Calculations on an yttrium–hydrogen defect pair (Y_Hf–H_i) in ferroelectric orthorhombic HfO2 (charge +1, spin 1/2, about C1 symmetry, nucleus: Y with 8 O at 2.14 to 3.06 Å and 1 H at 2.75 Å, part of the defect, 2.39 Å from the atom with the most spin) with PBEsol on HSE06 geometries (remark: the electron may be partly the host's own; the isotropic part lacks core polarization) yield an isotropic part of the ⁸⁹Y hyperfine tensor of 0.97 MHz and a ⁸⁹Y dipolar hyperfine coupling constant T (A∥ = A_iso + 2T) of -0.53 MHz.